rigid-ion Morse (force field) run on natisite-type Li₂TiSiO₅, -0.75% biaxial strain in the (001) plane (remark: doubtful: it relaxed to a cell whose proportions differ from the given one's by over 8%) finished: energy relative to the unstrained cell = 0.825 meV/atom, mean in-plane stress, positive in tension = -1.809 GPa
DFT-PBE run on Ge₂SiN₄ (P2₁/m) finished: lattice constant a = 7.944 Å, lattice constant b = 3.047 Å, lattice constant c = 7.975 Å, density = 4.537 g/cm³, mean distance to the nearest neighbour = 1.789 Å, β of the conventional cell = 119.6 °
MACE-MPA-0 (machine-learned potential) run on Zr₂Ti₂NbN₅ (Immm), +3% biaxial strain in the (100) plane finished: volume = 11.4 Å³/atom
DFT-PBE run on YPbPSe (P4/mmm) finished: elastic constant C33 = 148.3 GPa, elastic constant C44 = 23.31 GPa, Poisson's ratio (Hill average) = 0.253, longitudinal speed of sound in a polycrystal = 4.263 km/s, transverse speed of sound in a polycrystal = 2.451 km/s, elastic Debye temperature = 273.2 K
PET-OMat-S (machine-learned potential) run on LaSb₂FeO₆ (R3) (remark: doubtful: it relaxed to a cell whose proportions differ from the given one's by over 8%) finished: bulk modulus = 61 GPa
DFT-PBE run on PbFeO₂ (P4/mmm) finished: density of states at the Fermi level = 1.136 states/eV per atom, mean Fermi velocity = 1.601 10⁵ m/s, spin polarisation near the Fermi level = -87.72 %, largest spin moment on one atom = 3.382 μB
DFT-r2SCAN run on PbSnSSe (Amm2) finished: longest distance from Pb to its first shell of neighbours = 3.017 Å
GW (G₀W₀@PBE) run on RuSe2 (Pa-3) (remark: doubtful: the gap is so narrow that the bands may be crossed or inverted) finished: theoretical smallest direct gap = 0.338 eV
PET-OMat-S (machine-learned potential) run on WTaO₄ (P4̄2₁m) (remark: doubtful: it relaxed to a cell whose proportions differ from the given one's by over 8%) finished: shear modulus (Hill average) = 77.61 GPa, Young's modulus (Hill average) = 206.7 GPa, elastic constant C11 = 260.1 GPa, elastic constant C12 = 185.4 GPa, elastic constant C13 = 155.5 GPa, elastic constant C33 = 336.7 GPa
DFT-r2SCAN run on In₂GaAlSb₄ (P4̄m2) finished: volume = 32.1 Å³/atom
WC run on MnFeAlAs (P2₁) finished: density of states within about 0.2 eV of the Fermi level = 0.582 states/eV per atom, spin polarisation near the Fermi level = -58.92 %, largest spin moment on one atom = 2.042 μB
rigid-ion Morse (force field) run on rutile SnO₂, +2% biaxial strain in the (001) plane, other dimensions held (remark: without LO-TO splitting) finished: highest zone-center phonon = 801 cm-1 [measured: unstrained SnO2 (rutile, P42/mnm): highest zone-centre phonon 777 cm⁻¹ (single crystal, B2g mode)]